First-principles data

According to r²SCAN+rVV10, a surface W atom (bonded to H and 10 W, and to C of the adsorbate; level with the adsorbate-free surface's top heavy atom; one of 2 alike) beside the adsorbed product of the step SiMe3* → SiMe2* + Me* (earlier: SiMe3(NMe2) dissociates at its bond to NMe2) on clean W(110) (adsorption density 0.88 nm⁻²) (remark: the product may have lower forms) has an internuclear distance of the tungsten-hydrogen bond of 2.19 Å, a length of the shortest tungsten–tungsten bond of 2.68 Å, a longest W-W bond distance of 3.19 Å and a tungsten–carbon bond distance to the adsorbate of 2.44 Å.